Task: estimate the PET-OMat-S (machine-learned potential) result for O8 Sb1 Si1 Sr1 V1 (No. 143).
Answer: bulk modulus 45 GPa

Task: estimate the PET-OMat-S (machine-learned potential) result for Sc5AlGaN7 (R3m).
Answer: bulk modulus 196 GPa

Task: estimate the PET-OMat-S (machine-learned potential) result for ZrIr7 (Fm-3m).
Answer: bulk modulus 292 GPa

Q: What does SevenNet-l3i5 (machine-learned potential) give for Ni5Si (C2/m)?
A: The bulk modulus is 214 GPa.

Q: What does hybrid DFT (HSE06) give for Ag2 Br2 Hg1 I2 (No. 1)?
A: The bulk modulus is 11 GPa.

Q: What does SevenNet-l3i5 (machine-learned potential) give for As1 Bi1 O2 Sr2 Te3 (No. 8)?
A: The bulk modulus is 23 GPa.

Task: estimate the SevenNet-l3i5 (machine-learned potential) result for La2 Mn3 Si4 Zn1 (No. 115).
Answer: bulk modulus 91 GPa

Task: estimate the PET-OMat-S (machine-learned potential) result for Co4 Ge4 Hf3 (No. 71).
Answer: bulk modulus 168 GPa

Q: What does PET-OMat-S (machine-learned potential) give for Ni4 Si5 Ti1 (No. 123)?
A: The bulk modulus is 161 GPa.

Q: What does MACE-MPA-0 (machine-learned potential) give for Sc1 Te4 (No. 124)?
A: The bulk modulus is 17 GPa.

Q: What does PET-MAD-S 1.6 (machine-learned potential) give for ZrAgSn (P-62m) (on the lattice of ZrAgAl)?
A: The bulk modulus is 184 GPa.

Task: estimate the EAM (force field) result for Co2 Cu3 Ni2 Pt1 (No. 69).
Answer: bulk modulus 177 GPa

Q: What does PET-OMat-S (machine-learned potential) give for Br1 Cu3 I2 (No. 44)?
A: The bulk modulus is 41 GPa.

Q: What does DFT (PBEsol) give for Co5 Hf1 (No. 216)?
A: The bulk modulus is 214 GPa.

Q: What does DFT (PBEsol) give for Al1 In1 O3 (No. 161) (lattice parameters set to BiAlO3 values)?
A: The bulk modulus is 127 GPa.

Task: estimate the DFT (r2SCAN) result for Pb1 Pt6 Ta1 (No. 123).
Answer: bulk modulus 209 GPa